First-principles data

Task: estimate the r2SCAN result for a phosphorus–hydrogen defect pair (P_Si–H_i) in alpha-quartz silica in P3221, #154 (charge 0, C1 symmetry, local vibrational mode: the 4th highest of 6, in a phonon gap).
Answer: share of the mode's kinetic energy (on an O 1.60 Å from the defect's P, the higher in share of 2 such) 0.28, share of the mode's kinetic energy (on an O 1.67 Å from the defect's P) 0.15, share of the mode's kinetic energy (on an O 1.60 Å from the defect's P, the lower in share of 2 such) 0.10, share of the mode's kinetic energy (on an O 1.63 Å from the defect's P) 0.07, share of the mode's kinetic energy (on a nearby Si, the higher in share of 2 such) 0.07 and share of the mode's kinetic energy (on the defect's P) 0.06

Task: estimate the PBEsol ΔSCF on r2SCAN+rVV10 geometries result for a C atom (in CHO2; bonded to H and 2 O) of reacted HCOOH (split into CHO2 (on Hf) and H (on O)) on hydroxylated m-HfO2(-111) with terminal and bridging OH coverages of 2.3 and 2.3 nm⁻² (coverage 0.76 per nm²) (remark: its lab check passed, but had no case like this; other products may be lower; less sure, as electrons probably drifted into a level that the hole pulls down).
Answer: core-level C 1s binding energy (from the vacuum level of the adsorbate-free surface, calibrated to one measured line) 293.68 eV

Task: estimate the r2SCAN+rVV10 result for a surface Si atom (bonded to F and 2 N, and to O of the adsorbate; 0.7 Å below the adsorbate-free surface's top heavy atom) beside reacted H2O (split into OH (on Si) and H (on N)) on amorphous Si3N4 with 4.3 F and 4.3 NH per nm² (coverage 0.86 per nm²) (remark: one small patch, and a learned potential made the glass; the surface is metastable, as it has a lower form; other products may be lower).
Answer: bond length Si-F 1.59 Å, bond length Si-N 1.74 Å and bond length Si-O (to the adsorbate) 1.63 Å

Q: What does r2SCAN give for an O atom (bonded to 3 In and 1 Zn; 2.89 Å from the defect) at an O vacancy holding two H (charge 0; as two H on metals; the missing O was bonded to 2 In and 2 Zn; nearest metals In at 2.2 Å, In at 2.2 Å, Zn at 2.6 Å, Zn at 3.1 Å and In at 3.7 Å) in amorphous mixed oxide of indium, gallium and zinc in the atomic proportions 2:1:2 (remark: not checked against measurements; a learned potential made the glass; with the core hole its sign may differ)?
A: The initial-state O 1s binding-energy shift (relative to its element's mean in the defect-free film) is -0.49 eV and the initial-state O 1s binding-energy shift (relative to the same atom without the defect) is -0.07 eV.

Task: estimate the ωB97M-V//ωB97X-D3(BJ) result for the gas-phase dissociative ionization e⁻ + ZrH2F → ZrHF⁺ + H + 2 e⁻ (remark: not checked against measurements).
Answer: thermochemical threshold energy at 0 K 10.12 eV

Q: What does RPBE ΔSCF on r2SCAN+rVV10 geometries give for an N atom (bonded to H and 2 C, and to Ti of the surface) of intact adsorbed HNMe2 on bare (100) face of TiN (coverage 0.86 per nm²) (remark: its lab check passed, but had no case like this; the hole is probably overscreened in this small cell)?
A: The core-level N 1s binding energy (from the Fermi level, calibrated to one measured line) is 401.03 eV and the core-level N 1s binding-energy shift (relative to the substrate's own line) is 3.81 eV.

Q: What does r2SCAN give for zinc- and zirconium-codoped wurtzite AlN, with 16.7% and 16.7% of cation sites occupied, respectively ((0001) film at +3% biaxial strain, one quasi-random Al32Zn8Zr8N48 cell) (remark: not checked against measurements)?
A: The longitudinal sound speed along c at open circuit is 8.02 km/s.

Task: estimate the ωB97X-D3(BJ) result for gaseous ReO2Cl3⁻ (doublet, anion of: trichlorodioxorhenium).
Answer: Hirshfeld charge on the Re atom 0.57 e, Hirshfeld charge on each O atom -0.33 e, least positive Hirshfeld charge on one Cl atom -0.33 e, most positive Hirshfeld charge on one Cl atom -0.26 e, Hirshfeld spin population on the Re atom 0.64 and Hirshfeld spin population on each O atom 0.11

Task: estimate the LAK on r2SCAN geometries result for a Zn atom (bonded to 5 O; 3.33 Å from the defect) at interstitial H (charge -1; as H on metal; nearest metals Ga at 1.6 Å, Zn at 2.0 Å, In at 2.7 Å, Zn at 3.0 Å and Zn at 3.3 Å) in amorphous mixed oxide of indium, gallium and zinc in the atomic proportions 4:2:3 (remark: such values missed their lab check; a learned potential made the glass; usually not the lowest form at this charge).
Answer: quadrupole coupling C_Q of ⁶⁷Zn -22.8 MHz

Q: What does HSE06 (partly with r2SCAN force constants) + T-matrix and Boltzmann transport give for substitutional bismuth (Bi_Ge) in germanium (charge +1, no free-carrier scattering) (remark: the same calculation in r2SCAN missed its lab check on dopants that give free carriers)?
A: The threshold defect concentration (lowering the lattice thermal conductivity at 300 K by 10%) is 7.7e+18 cm⁻³ and the threshold defect concentration (lowering the lattice thermal conductivity at 300 K by 50%) is 1.8e+20 cm⁻³.

Task: estimate the binary-encounter-Bethe (BEB) theory on Hartree-Fock orbitals with an ωB97M-V threshold result for gaseous AlF(NH2)2 (name: diamidofluoroaluminium) (remark: not checked against measurements).
Answer: peak total electron-impact ionization cross section 8.32 Å² and electron energy at the peak of the ionization cross section 84 eV

Task: estimate the r2SCAN+rVV10 result for Ag grown pseudomorphically on clean θ-TaN(0001) with Ta termination.
Answer: biaxial misfit strain (positive if stretched) (against its own fcc (111)) 1.6 %